DFT results

DFT (LDA) gives FeGe₃La [I4mm, #107] a calculated density of 7.69 g/cm3 and a density of states at the Fermi level of 0.48 per eV per atom.
DFT-r2SCAN predicts that IrSbSm [Pnma, #62] has a calculated density of 11.72 g/cm3, a decomposition energy ΔEd (compound minus competing phases) of -10 meV/atom and a density of states at the Fermi level of 0.46 per eV per atom.
DFT-r2SCAN gives Al₂LaPt₂ [I4/mmm, #139] a calculated density of 9.83 g/cm3, a decomposition energy ΔEd (compound minus competing phases) of -33 meV/atom, a cohesive energy of the solid of 5.70 eV/atom and a density of states at the Fermi level of 0.62 per eV per atom.
DFT-r2SCAN gives O₁₂Sc₆Te [R-3, #148] a calculated density of 4.53 g/cm3, a decomposition energy ΔEd (compound minus competing phases) of -23 meV/atom and a cohesive energy of the solid of 6.52 eV/atom.
DFT-r2SCAN gives TlCu5Se3 [P4/mmm] a calculated density of 7.83 g/cm3, a decomposition energy ΔEd (compound minus competing phases) of 81 meV/atom, a cohesive energy of the solid of 3.39 eV/atom and a density of states at the Fermi level of 0.13 per eV per atom.
r2SCAN+D4 gives α-ClNZr a calculated density of 3.90 g/cm3 and a decomposition energy ΔEd (compound minus competing phases) of 50 meV/atom.
DFT-r2SCAN predicts that GeHf₂ [I4/mcm, #140] has a calculated density of 12.39 g/cm3, a decomposition energy ΔEd (compound minus competing phases) of -56 meV/atom, a cohesive energy of the solid of 6.25 eV/atom and a density of states at the Fermi level of 0.37 per eV per atom.
DFT-r2SCAN predicts that ScSiS3 [R-3] has a calculated density of 2.54 g/cm3, a decomposition energy ΔEd (compound minus competing phases) of 46 meV/atom and a cohesive energy of the solid of 4.91 eV/atom.